HISS run on nitrogen-on-oxygen substitutional defect in InGaZnO4 (amorphous, low density, 5.53 g/cm³), O site with bonds of 1.82 Å to Zn, 1.90 Å to Ga, and 2.21 and 2.49 Å to In before substitution (remark: a learned potential made the glass; not checked against measurements, and a related check on crystals missed; one site in one model) finished: transition level ε(+/−) measured down from the CBM = 2.07 eV, transition level ε(+/−) measured from the VBM = 1.23 eV